Calculated properties

According to LDA (rigid bands), Br|Ge5|NC at −2% strain with 25×10¹² holes per cm² has a Stark shift ΔE_g of -3 meV and a CET of 1.52 nm.